compound & space group & case & theory & remark & lower end of the stable charge-state range [e] \\
\hline
ScAl$_7$N$_8$ & Cm, monoclinic & point defect Ce$_\text{Sc}$, alloy with ordered site occupancies & r²SCAN with HSE06 band edges & a charge may not be stable; a further charge may be stable; not checked against measurements & -1 \\
In3AlAs4 & P-43m & Ir on In's site, an ordered alloy & DD-RSH-CAM & - & -1 \\
GaAl$_3$P$_4$ & P$\bar{4}$3m, cubic & point defect Mo$_\text{i}$, alloy with ordered site occupancies & DD-RSH-CAM & a lower state may be missing; a further charge may be stable; this method missed its lab check & 0.00 \\
MgAl2O4 spinel & Fd-3m & Ta on Mg's site & HSE06 & a charge may not be stable & -2 \\
2H-MoTe$_2$ & - & point defect Li$_\text{Mo}$ & DD-RSH-CAM & a charge may not be stable & -3 \\
α-AlF3 & R-3c & S on F's site & HSE06 & a further charge may be stable; not checked against measurements & -1 \\
rhombohedral LaAlO3 & R-3c & interstitial Mo & DD-RSH-CAM & a lower state may be missing; a charge may not be stable; this method missed its lab check & -2 \\
Al$_7$BN$_8$ & Cm, monoclinic & point defect Co$_\text{B}$, alloy with ordered site occupancies & HSE06 & a charge may not be stable; the carriers may be the host's own; this method missed its lab check & -2 \\
cubic BAs & - & point defect Au$_\text{B}$ & HSE06 & a charge may not be stable & -2 \\
MgZnSe2 & P-4m2 & Pd on Zn's site, an ordered alloy & r²SCAN+rVV10 with HSE06 band edges & a charge may not be stable & -2 \\
Pb$_2$ZrTiO$_6$ & R3m, rhombohedral & point defect Ru$_\text{Zr}$ & DD-RSH-CAM & a charge may not be stable; the carriers may be the host's own; a further charge may be stable & -4 \\
cubic La2O3 & Ia-3 & In on La's site, on the 8a site with 6 O neighbours at a mean 2.45 Å & DD-RSH-CAM & - & -2 \\
polar orthorhombic ZrO$_2$ & - & point defect Cl$_\text{i}$ & HSE06 & a lower state may be missing; a charge may not be stable; a further charge may be stable; the carriers may be the host's own; this method missed its lab check & -4 \\
luzonite Ga$_3$AlAs$_4$ & P$\bar{4}$3m, cubic & point defect Nb$_\text{Al}$, alloy with ordered site occupancies & r²SCAN with HSE06 band edges & - & 0.00 \\
YAl$_3$N$_4$ & Cm, monoclinic & point defect Ba$_\text{Al}$, atomically ordered alloy, substitution at the 2a Wyckoff site, 4 neighbouring N atoms, average site–N distance 1.96 Å & DD-RSH-CAM & a further charge may be stable; this method missed its lab check & -1 \\
stibnite Sb2S3 & Pnma & interstitial Au & DD-RSH-CAM & a lower state may be missing; a further charge may be stable; this method missed its lab check & -1 \\
α-quartz GeO$_2$ & - & point defect Mn$_\text{Ge}$ & r²SCAN with HSE06 band edges & a further charge may be stable; this method missed its lab check & -1 \\
trigonal LiNbO$_3$ & - & point defect Bi$_\text{Nb}$ & DD-RSH-CAM & - & -2 \\
zircon (ZrSiO$_4$) & - & point defect Ru$_\text{Zr}$ & DD-RSH-CAM & a charge may not be stable; the carriers may be the host's own & -4 \\
zinc-blende BP & F-43m & Pd on B's site & r²SCAN with HSE06 band edges & - & -1 \\
cuprite Cu$_2$O & - & point defect Re$_\text{Cu}$ & r²SCAN with HSE06 band edges & - & -1 \\
InAl3As4 & P-43m & P on Al's site, an ordered alloy & HSE06 & a charge may not be stable & -2 \\
rutile (TiO$_2$) & - & point defect Fe$_\text{Ti}$ & r²SCAN with HSE06 band edges & a further charge may be stable; this method missed its lab check & -2 \\
orthorhombic Sb2Se3 & Pnma & C on Sb's site, on the 4c site with 5 Se neighbours at a mean 2.84 Å & DD-RSH-CAM & a charge may not be stable; this method missed its lab check & -1 \\